Calculated properties

We ran r2SCAN meta-GGA on AuSi<sub>29</sub>N<sub>40</sub> [#6] and found that its density is 3.52 g/cm³ and its cohesive energy is 5.85 eV/atom. When a (101) slab of InBi [#129] is calculated with r2SCAN+rVV10, the work function is 4.15 eV. When the (311) surface of ScHfOs2 [Fm-3m] is calculated with r2SCAN meta-GGA, the surface energy is 2.61 J/m². When Ca<sub>2</sub>Pt<sub>6</sub>Ge [#12] is calculated with r2SCAN, from the Fermi surface, the mean plasma frequency is 3.48 eV. When Sr<sub>7</sub>CaBi<sub>12</sub>O<sub>38</sub> [#146] is calculated with r2SCANh, the net moment is 0.00 μB per atom. When an Ag<sub>i</sub> center in Cd<sub>3</sub>BeSe<sub>4</sub> [#215] is calculated with r2SCAN+rVV10, the volume that one added Ag atom takes up is 14.7 Å³ and the change of the cell's net moment with one Ag atom added is 0.92 μB. When KNd<sub>2</sub>NbO<sub>6</sub> [#14] is calculated with r2SCAN+rVV10, the volume is 14.9 Å³ per atom. We ran the study of a defect (r2SCAN, against HSE06's band edges) on a P<sub>S</sub> center in Ag<sub>2</sub>Ga<sub>2</sub>SeS<sub>3</sub> [#5] and found that its defect's formation energy in mid-gap, under the growth that favours it is 0.93 eV. When La<sub>5</sub>Bi<sub>4</sub>Te [#71] is calculated with r2SCAN meta-GGA, the energy of formation is -1.44 eV per atom. We ran r2SCAN+rVV10 on ZrNCl [R-3m] and found that its net moment is 0.00 μB per atom. When Nb9VO25 [I-4] is calculated with HSE06 hybrid DFT, the computed band gap is 3.54 eV. We ran r2SCAN meta-GGA on Li2ZrN2 [P-3m1] and found that its shear modulus is 122 GPa and its Young's modulus is 285 GPa.